Calculated properties

The (010) surface plane of AgCdInS3 (Cm) (film thickness 8.1 Å) was studied in EV93, where its conduction band minimum below the vacuum level equals 3.76 eV. A (010) slab of Pb3Se5Sn2 (≈9-Å-thick layer, film plane {100} in the underlying cubic frame, outermost Sn exchanged for Mg) was studied in LDA, where its conduction band minimum below the vacuum level equals 4.26 eV. The (11-20) surface plane of GeNiO3 (R-3) (film thickness 4.9 Å) was studied in HSE06, where its conduction band minimum below the vacuum level equals 4.65 eV. The (110) surface plane of BaSiSr (F-43m) (film thickness 5.5 Å) was studied in HSE06, where its conduction band minimum below the vacuum level equals 2.06 eV. Within r2SCAN, the (11-20) surface plane of BeCd4SSe4 (R3m) (film thickness 8.2 Å) is found to have a conduction band minimum below the vacuum level of 4.05 eV. Within TASK, the (11-20) surface plane of In2N3Sc (P3m1) (film thickness 3.5 Å) is found to have a conduction band minimum below the vacuum level of 1.90 eV. Within LDA, the (010) surface plane of CN2Na2 (C2/m) (film thickness 4.9 Å) is found to have a conduction band minimum below the vacuum level of 2.01 eV. The (100) surface plane of CuKO2 (Cmcm) (film thickness 6.7 Å) was studied in r2SCAN, where its conduction band minimum below the vacuum level equals 3.63 eV. The (010) surface plane of Pb6Se5Te (C2/m) (film thickness 19.6 Å) was studied in revTPSS, where its conduction band minimum below the vacuum level equals 4.11 eV. Within PBEsol, the (100) surface plane of CdO6SnW (P4_2nm) (film thickness 9.7 Å) is found to have a conduction band minimum below the vacuum level of 5.29 eV. Within HSE06+D3(BJ), a two-dimensional (2D) nanosheet of Nb2S8SnTi (C2) (2-layer stack) (remark: doubtful) is found to have a conduction band minimum below the vacuum level of 5.56 eV. A two-dimensional (2D) nanosheet of S3SeZr2 (Pmn2_1) (1 layer thick) was studied in rVV10, where its conduction band minimum below the vacuum level equals 5.38 eV. Within HSE06, a sheet of PbFAt (P4/nmm) (1 layer) is found to have a conduction band minimum below the vacuum level of 3.97 eV. Within LDA, the (010) surface plane of GeSi2Sn3 (Cm) (H-terminated 8.5 Å slab) is found to have a conduction band minimum below the vacuum level of 3.47 eV. Within r2SCAN+rVV10, a two-dimensional (2D) nanosheet of berndtite (S2Sn) (P-3m1) (2-layer stack) is found to have a conduction band minimum below the vacuum level of 5.18 eV. Experimentally, S2Sn (P-3m1) has an electron affinity of 4.16 eV (single crystal, 300 K, slight surface contamination, possible band bending, XPS and IPES). Within r2SCAN+D3(BJ), the (001) surface plane of Cu3Nb2O8 (P-1) (film thickness 5.8 Å) (remark: not the ground state) is found to have a conduction band minimum below the vacuum level of 6.11 eV. Within r2SCAN, a neutral vacancy on the F sublattice (site 1 of 6) in a sheet of Bi2F12Zn (periodic cell with 30 atoms) (remark: doubtful) is found to have a conduction band minimum below the vacuum level of 8.25 eV. Within PBEsol, the (100) surface plane of BrHK2O (P2_1/m) (film thickness 12.6 Å) is found to have a conduction band minimum below the vacuum level of 1.08 eV. Within HISS, the (11-20) surface plane of Al4AsGaSb4 (R3m) (film thickness 4.3 Å) is found to have a conduction band minimum below the vacuum level of 3.55 eV. Within LDA, a (010) slab of Cd2HgTe3 (slab thickness ca. 14 Å, Miller indices {110} referred to the underlying cubic lattice) is found to have a conduction band minimum below the vacuum level of 4.49 eV. Within LDA, the (001) surface of SiSn (I213) (7.1 Å film, hydrogen-capped) is found to have a conduction band minimum below the vacuum level of 4.03 eV. Within HSE06, the (100) surface plane of BaCoO3 (Cmcm) (film thickness 8.5 Å) (remark: doubtful) is found to have a conduction band minimum below the vacuum level of 4.62 eV. The (010) surface plane of IrP2 (P2_1/c) (film thickness 5.8 Å) was studied in r2SCAN, where its conduction band minimum below the vacuum level equals 4.79 eV. The (110) surface plane of CdS3Zn2 (Cmc2_1) (film thickness 17.5 Å) was studied in HSE06@PBE, where its conduction band minimum below the vacuum level equals 3.71 eV.